DFT results

formula, space group, case, functional, remark, result
chalcopyrite CuBS2, -, +1.5% uniaxial strain along [001], PBEsol, -, "lowest ω_opt(Γ) (< 0 if imaginary) 102.7 1/cm; κl,avg (300 K) 12.95 W m⁻¹ K⁻¹; κph(300 K) perpendicular to the c axis 12.36 W m⁻¹ K⁻¹; c-axis component of the lattice thermal conductivity tensor at 300 K 14.12 W m⁻¹ K⁻¹; directionally averaged lattice thermal conductivity at 300 K without isotope scattering 13.13 W m⁻¹ K⁻¹"
Au3ZnAl2, P4/mmm, -, HSE06, -, lowest ω_opt(Γ) (< 0 if imaginary) 28.94 1/cm
LiZrRhSn, F-43m, -, LDA, -, lowest ω_opt(Γ) (< 0 if imaginary) 175.0 1/cm
In2BNP2, #8, "-2.25% uniaxial strain along [001], other dimensions held", r2SCAN, -, lowest ω_opt(Γ) (< 0 if imaginary) 76.93 1/cm
Zn2MgTe3, #36, -, PBEsol, -, lowest ω_opt(Γ) (< 0 if imaginary) 38.10 1/cm; mean high-frequency relative permittivity 7.546; long-wavelength index of refraction (isotropic average) 2.747
VSe, #194, +1% uniaxial strain along [0001], PBEsol, not the ground state, lowest ω_opt(Γ) (< 0 if imaginary) 144.4 1/cm
Sn3Si6C, #44, +3% biaxial strain in the (001) plane, PET-OMat-S (machine-learned potential), -, lowest ω_opt(Γ) (< 0 if imaginary) -137.1 1/cm
Ta2CB, #164, -, PBEsol, -, lowest ω_opt(Γ) (< 0 if imaginary) 50.26 1/cm; basal-plane ρe-ph at 300 K 73.40 μΩ-cm; phonon-limited resistivity along the c axis at 300 K 61.69 μΩ-cm; e-ph coupling constant 1.151; electron mean free path at 300 K 2.029 nm